Computed values

r²SCAN ΔSCF on HSE06 geometries predicts that a Ge atom (bonded to 3 Si at 2.34 to 2.38 Å and 1 Ge at 2.42 Å; 2.4 Å from the defect's centre; 4.8 Å into the Si0.75Ge0.25 from the interface) at a Si vacancy (charge -1; spin moment 1 μB; 3.4 Å into the Si0.75Ge0.25 from the interface) in a stack of SiO<sub>2</sub>/Si<sub>0.75</sub>Ge<sub>0.25</sub>(001) strained to Si (remark: atoms' shifts narrowly missed their lab check; one small model of the interface; the alloy is an ordered stand-in; the mean of any spin-split line; atoms move off their sites; a bond of the stack has broken; the defect has rebonded away from its first site) has a Ge 2p XPS peak shift towards higher binding energy from the mean peak position inside defect-free Si<sub>0.75</sub>Ge<sub>0.25</sub> of -0.49 eV. r²SCAN ΔSCF predicts that Ge on Zr's site next to Si on Zr's site in monoclinic ZrO2 (space group P21/c) (charge 0, atom: Ge with 5 O at 1.82 to 1.95 Å, part of the defect) (remark: such values missed their lab check) has a Ge 2p XPS chemical shift vs. Ge on the Zr site (q = 0) of 0.02 eV, a Ge 2p BE shift due to initial-state effects, relative to the Ge-on-Zr defect at q = 0 of -0.01 eV and a final-state component of the Ge 2p CLS (vs. Ge_Zr with q = 0) of 0.03 eV.